* Ca12Be17O29 in F-43m: r2SCAN shifted to the HSE06 gap direct absorption onset at α = 10 μm⁻¹ 7.49 eV, absorption coefficient at 589 nm from direct transitions 0.00 per μm, ideal solar conversion efficiency of a 0.5 micron thick PV cell without phonon-assisted absorption 0.0 %
* garnet-type Ca3In2Si3O12: r2SCAN shifted to the HSE06 gap direct absorption onset at α = 10 μm⁻¹ 6.89 eV, absorption coefficient at 589 nm from direct transitions 0.00 per μm, ideal solar conversion efficiency of a 0.5 micron thick PV cell without phonon-assisted absorption 0.0 %
* CsSnBO3 in P2_13: r2SCAN shifted to the HSE06 gap direct absorption onset at α = 10 μm⁻¹ 4.62 eV, absorption coefficient at 589 nm from direct transitions 0.00 per μm, ideal solar conversion efficiency of a 0.5 micron thick PV cell without phonon-assisted absorption 0.0 %
* K2SCl6 in Fm-3m: r2SCAN+rVV10 shifted to the HSE06 gap direct absorption onset at α = 10 μm⁻¹ 3.02 eV, absorption coefficient at 589 nm from direct transitions 0.00 per μm, ideal solar conversion efficiency of a 0.5 micron thick PV cell without phonon-assisted absorption 4.6 %